According to a constant relaxation time in r2SCAN with spin-orbit coupling, In2GeS (space group I-42d) (temperature: 300, doping: 20) has a Seebeck coefficient at 300 K and a hole concentration of 10²⁰ cm⁻³ in the constant relaxation time approximation of 246 μV/K. At the Boltzmann transport at a constant relaxation time (r2SCAN's bands fitted to HSE06's, with spin-orbit coupling) level, Cu2MgSnTe4 (space group I-42m) (temperature: 300, bands: hse06, doping: 20) shows a Seebeck coefficient at 300 K and a hole concentration of 10²⁰ cm⁻³ in the constant relaxation time approximation of 93 μV/K, a conductivity effective mass at a hole concentration of 10²⁰ cm⁻³ and 300 K of 0.50 mₑ, a p-type Fermi surface complexity factor Nv*K* at 10²⁰ cm⁻³ and 300 K of 1.7, a (S²σ)_max for hole doping (CRTA, τ = 10 fs, T = 300 K) of 5.3 μW/(cm K²), a maximum p-type power factor along the best axis at 300 K (τ = 10 fs) of 5.6 μW/(cm K²) and a thermoelectric power factor (PF) anisotropy ratio, best/worst axis, with hole doping optimised for the best axis (T = 300 K) of 1.1.